Simulation summary

Formula & Symmetry & Case & Theory & Formation enthalpy [eV/atom] \\
\hline
Li$_{7}$MgMn$_{6}$S$_{7}$Br$_{7}$ & P3 & - & r²SCAN+U+rVV10 & -1.4 \\
silver mercury fluoride AgHgF$_{2}$ & I4/mmm & - & DFT-r2SCAN & -1.2 \\
cobalt iridium oxide Co$_{2}$IrO$_{4}$ & Pbca & - & r²SCAN+U & -1.1 \\
MgBe2H6 & P21/c & - & DFT-r2SCAN & -0.1 \\
La3MoS6 & Pnnm & - & r²SCAN+rVV10 & -2.1 \\
magnesium chromium fluoride MgCrF$_{5}$ & C2/c & - & r²SCAN+U & -3.3 \\
Cs$_{5}$KAsI$_{3}$ & P4/nmm & - & r²SCAN+rVV10 & -1.2 \\
Cr3Pd & Cmmm & - & DFT-r2SCAN & 0.0 \\
Fe$_{2}$GeS$_{4}$ & P$\bar{4}$2m & - & r²SCAN+rVV10 & -0.5 \\
bismuth platinum oxide Bi$_{2}$PtO$_{5}$ & Immm & no spin & r²SCAN+rVV10 & -1.1 \\
La$_{2}$MgSiO$_{6}$ & R$\bar{3}$ & - & r²SCANh & -3.5 \\
BiMg$_{2}$Se$_{3}$F & P1 & - & r²SCAN+rVV10 & -1.5 \\
Zr$_{2}$Zn$_{2}$In intermetallic & P4/mbm & no spin & DFT-r2SCAN & -0.4 \\
CoNi2Ge2 & P21/m & - & DFT-r2SCAN & -0.2 \\
PNTe & P1 & - & r²SCAN+rVV10 & -0.1 \\
titanium manganese silicide TiMnSi & Pnma & - & DFT-r2SCAN & -0.7 \\